Simulation summary

We ran PET-OMAD-S (machine-learned potential) on a neutral W-on-Se antisite (site 4 of 4) in WMoSe4 [C2/m] (24-atom cell, from the pure elements) (remark: doubtful: it includes the strain energy of another functional's geometry) and found that its energy of formation is 5.64 eV.

We ran r2SCAN meta-GGA on a neutral W-on-Ti antisite in TiW7 [P2/m] (32-atom cell, Ti-rich) (remark: doubtful: it includes the strain energy of another functional's geometry) and found that its energy of formation is 0.16 eV.

When the neutral Li interstitial (Li_i) in tetragonal Ge3Sn [No. 115] (32-atom cell, Ge-rich) is calculated with optB88-vdW (remark: doubtful: it includes the strain energy of another functional's geometry), the energy of formation is 0.11 eV.

When neutral antisite P on the Sb sublattice (PSb) in orthorhombic Ga3PAsSb [No. 44] (30-atom cell, from the pure elements) is calculated with PBE+D3(BJ) (remark: doubtful: it includes the strain energy of another functional's geometry), the energy of formation is -0.77 eV.

When neutral antisite Li on the Ga sublattice (LiGa) in rhombohedral Li3Ga2 [No. 166] (35-atom cell, Ga-rich) is calculated with PET-MAD-S 1.6 (machine-learned potential), the energy of formation is 1.47 eV.

When a neutral Se vacancy (VSe) in a sheet of WSSe (36-atom cell, from the pure elements) is calculated with DFT (PBEsol), the energy of formation is 2.52 eV.

We ran r2SCAN meta-GGA on a neutral O vacancy (VO) (next to 2 Ge) in monoclinic PbGeO3 [No. 12] (30-atom cell, from the pure elements) (remark: doubtful: it includes the strain energy of another functional's geometry) and found that its energy of formation is 4.20 eV.

When a neutral O vacancy (VO) (next to 1 Ta and 1 Ti) in trigonal Ba3TaTi2O9 [No. 164] (30-atom cell, from the pure elements) is calculated with r2SCAN meta-GGA, the energy of formation is 6.71 eV.

When a neutral N vacancy (VN) (site 4 of 8) in monoclinic Ge5SnN8 [No. 6] (28-atom cell, from the pure elements) is calculated with PET-OMat-S+D3(BJ) (machine-learned potential), the energy of formation is 2.49 eV.

We ran rSCAN on a neutral Mg vacancy (VMg) (site 2 of 2) in monoclinic Mg3Zn2O5 [No. 12] (30-atom cell, from the pure elements) (remark: doubtful: it includes the strain energy of another functional's geometry) and found that its energy of formation is 8.00 eV.

When neutral antisite Ag on the Se sublattice (AgSe) in cubic AgSe [No. 216] (32-atom cell, Se-rich) is calculated with PET-OMAD-S (machine-learned potential), the energy of formation is 0.71 eV.

We ran DFT (PBE) on a neutral N vacancy (VN) (next to 1 Ge and 2 Si) in tetragonal GeSi5N8 [No. 82] (28-atom cell, from the pure elements) and found that its energy of formation is 3.96 eV.

When a neutral S vacancy (VS) (next to 1 Cd and 3 Zn) in trigonal MgCdZn2S4 [No. 156] (32-atom cell, from the pure elements) is calculated with PET-OMat-S+D3(BJ) (machine-learned potential), the energy of formation is 3.44 eV.

We ran DFT-LDA on a neutral Si vacancy (VSi) (site 5 of 8) in monoclinic SnSi4 [No. 8] (30-atom cell, Si-rich) (remark: doubtful: it includes the strain energy of another functional's geometry) and found that its energy of formation is 3.57 eV.

When the neutral Li self-interstitial (Li_i) in monoclinic LiMnO2 [No. 13] (32-atom cell, from the pure elements) is calculated with DFT (PBE), the energy of formation is 0.26 eV.

When neutral antisite In on the Al sublattice (InAl) (site 2 of 2) in rhombohedral InGaAl2O6 [No. 146] (40-atom cell, from the pure elements) is calculated with SevenNet-l3i5 (machine-learned potential), the energy of formation is 4.36 eV.

When a neutral Ge vacancy (VGe) (next to 1 Ge and 3 Si) in rhombohedral SiGe [No. 160] (32-atom cell, Ge-rich) is calculated with r2SCAN meta-GGA (remark: doubtful: it includes the strain energy of another functional's geometry), the energy of formation is 3.65 eV.

When a neutral N vacancy (VN) (site 3 of 3) in monoclinic Hf3Zr3CN5 [No. 10] (24-atom cell, from the pure elements) is calculated with DFT (PBE) (remark: doubtful: it includes the strain energy of another functional's geometry), the energy of formation is 3.12 eV.

We ran DFT (PBE) on a neutral Ga vacancy (VGa) in trigonal GaSb [No. 156] (36-atom cell, Sb-rich) (remark: doubtful: it includes the strain energy of another functional's geometry) and found that its energy of formation is 1.16 eV.

We ran MACE-MPA-0 (machine-learned potential) on a neutral Te vacancy (VTe) in tetragonal SnTe2 [No. 141] (24-atom cell, Te-rich) and found that its energy of formation is 0.24 eV.

We ran DFT-LDA on a neutral Pb vacancy (VPb) (site 2 of 5) in triclinic Pb5SnS4Se2 [No. 1] (36-atom cell, from the pure elements) (remark: doubtful: it includes the strain energy of another functional's geometry) and found that its energy of formation is 1.93 eV.

When a neutral Se vacancy (VSe) (site 1 of 3) in trigonal W2SSe3 [No. 156] (24-atom cell, from the pure elements) is calculated with TPSS (remark: doubtful: it includes the strain energy of another functional's geometry), the energy of formation is 2.84 eV.

We ran rev-vdW-DF2 on a neutral Se vacancy (VSe) in trigonal Mo2S2SeTe [No. 156] (24-atom cell, from the pure elements) and found that its energy of formation is 3.01 eV.

When a neutral P vacancy (VP) in orthorhombic Pt10AuAlP2 [No. 47] (28-atom cell, from the pure elements) is calculated with DFT (PBE), the energy of formation is 2.80 eV.

When neutral antisite Te on the Bi sublattice (TeBi) in trigonal GeBi2Sb2Te7 [No. 164] (36-atom cell, from the pure elements) is calculated with PET-OMat-S (machine-learned potential) (remark: doubtful: it includes the strain energy of another functional's geometry), the energy of formation is 1.01 eV.

We ran DFT-LDA on a neutral N vacancy (VN) (next to 3 Sn and 1 Zn) in rhombohedral ZnSnN2 [No. 160] (28-atom cell, from the pure elements) (remark: doubtful: it includes the strain energy of another functional's geometry) and found that its energy of formation is 2.19 eV.

When the neutral Cu interstitial (Cu_i) in tetragonal Si5C [No. 119] (30-atom cell, Si-rich) is calculated with DFT-LDA (remark: doubtful: it includes the strain energy of another functional's geometry), the energy of formation is 0.68 eV.

When a neutral B vacancy (VB) (site 4 of 4) in monoclinic InAlB4N6 [No. 8] (36-atom cell, from the pure elements) is calculated with DFT (PBEsol), the energy of formation is 6.89 eV.

We ran r²SCAN+D3(BJ) on a neutral Se vacancy (VSe) in 2H-TaSe2 [No. 194] (24-atom cell, Ta-rich) and found that its energy of formation is 1.09 eV.

We ran LAK on a neutral Si vacancy (VSi) in chalcopyrite BeSiN2 (32-atom cell, from the pure elements) (remark: doubtful: it includes the strain energy of another functional's geometry) and found that its energy of formation is 9.35 eV.

When neutral antisite Sn on the Mo sublattice (SnMo) in Chevrel-phase Mo6SnS8 (30-atom cell, from the pure elements) is calculated with PET-MAD-S 1.6 (machine-learned potential), the energy of formation is 2.94 eV.

We ran r2SCAN meta-GGA on a neutral Al vacancy (VAl) in cubic Nb6AlGa [No. 200] (32-atom cell, from the pure elements) and found that its energy of formation is 4.10 eV.